Q: What does DFT-r2SCAN give for an O atom (bonded to 1 In, 1 Ga and 2 Zn; to 1 Ga and 2 Zn without the defect; 3.64 Å from the defect) at an O vacancy holding one H (charge -1; as H on metal; the missing O was bonded to 3 In and 1 Zn; nearest metals Zn at 1.7 Å, In at 2.0 Å, In at 2.3 Å, In at 2.3 Å and Zn at 3.0 Å) in amorphous InGaZnO4 (remark: not checked against measurements; a learned potential made the glass; it may ionize in a larger cell; metals trap two of the electrons, and in HSE06 such forms are almost never as stable as charge +1; without the cell's charged background, about 0.2 eV higher per unit of positive charge; with the core hole its sign may differ)?
A: The O 1s binding energy shift in the initial-state approximation, relative to the O mean in the pristine film is 0.36 eV and the ΔE$_B$(O 1s, initial state) with respect to the same site in the defect-free cell is -0.07 eV.